{"compound": "monoclinic Fe2NiSe4(001)", "space_group": "No. 12", "system": "film thickness 10.4 Å", "method": "PBEsol+DMFT", "largest screened d-shell local moment in the paramagnetic phase [Bohr magnetons]": 1.975, "maximum short-time (τ = 0) d-shell moment [Bohr magnetons]": 2.442, "quasi-particle mass in units of the bare band mass": 2.885}
{"compound": "tetragonal As2Na2Ra", "space_group": "No. 139", "system": "Sn substituting for As, site fraction 1/18", "method": "DFT-PBEsol", "density of states within about 0.4 eV of the Fermi energy [states/eV per atom]": 0.289}